MnCo4Ga5 in P4/mmm, species: O2 | r²SCAN | energy release (−ΔE) on reactive uptake of O2 6.89 eV per molecule | first-step O2 uptake by mass 1.3 %
In2Sb2Te5 in P-3m1, species: O2 | r²SCAN+rVV10 | energy release (−ΔE) on reactive uptake of O2 5.41 eV per molecule | first-step O2 uptake by mass 1.4 %
ZrTa2C in Cmmm, species: O2 | r²SCAN | energy release (−ΔE) on reactive uptake of O2 11.77 eV per molecule | first-step O2 uptake by mass 1.1 %
Ti4N5 in I4/m, species: O2 | r²SCAN | energy release (−ΔE) on reactive uptake of O2 6.00 eV per molecule | first-step O2 uptake by mass 48.9 %